When Ti₂Fe₄AlSiH (Pmmm) is calculated with DFT-r2SCAN, the K0 is 225 GPa.
We ran DFT-r2SCAN on LaLu₃Cr₆O₂₄ (P-1) and found that its K0 is 71 GPa.